DFT results

r²SCAN+rVV10 predicts that a surface Mo atom (bonded to 10 Mo, and to C of the adsorbate; 0.1 Å above the adsorbate-free surface's top heavy atom; one of 2 alike) beside intact adsorbed SiMe3(NHSiMe3) on adsorbate-free Mo (110) facet (at a coverage of 0.89/nm²) has a shortest bond length Mo-Mo of 2.69 Å, a longest bond length Mo-Mo of 3.15 Å and a bond length Mo-C (to the adsorbate) of 2.64 Å.